DFT results

compound; symmetry; theory; remark; mixing enthalpy with respect to Fm-3m Cs3Sb and Fm-3m Cs3Bi [meV per atom]
Cs12BiSb3; Pm-3m, No. 221; PBE; doubtful: the cell and its end members may not have kept one structure; 0.511
Cs12Bi3Sb; Pm-3m, No. 221; LAK; doubtful: the cell and its end members may not have kept one structure; 0.893